DFT results

Calculations on the recoil ejection of H from the surface of amorphous HfO2 surface with 6.7 OH per square nanometre (kick along the outward normal to the H atom, which has 1 H-O bond to the surface and is outermost, 1.19 nm² cell at 0 K, one trajectory after a recoil of 6.176 eV) with r2SCAN molecular dynamics (remark: a learned potential made the glass) yield a greatest force pulling the H back of 5.39 eV/Å, a rise of the H at the greatest force of 0.70 Å, an angle of its flight from the normal (as the H comes clear) of 75 degrees, a kinetic energy of its lateral motion (as the H comes clear) of 0.66 eV, a kinetic energy of the slab (as the H comes clear) of 0.08 eV and a largest displacement in the slab (as the H comes clear) of 0.28 Å.